With HSE06, we obtain for the V$_\text{O}$-Zr$_\text{Hf}$ associate in monoclinic hafnium oxide (charge +1, spin 1/2, on the O site with 3 Hf at a mean 2.08 Å, about C1 symmetry, nucleus: Hf with 6 O at 2.03 to 2.22 Å, 3.43 Å from the atom with the most spin) (remark: the isotropic part lacks core polarization) an isotropic ¹⁷⁷Hf hyperfine coupling a of 54.8 MHz and an axial ¹⁷⁷Hf hyperfine coupling b (A∥ = a + 2b) of 8.84 MHz.